DFT results

crystal; space group; theory; harmonic mean of the directional hole effective masses [m₀]
HgPbSTe; Pmm2; r2SCAN+SOC; 0.729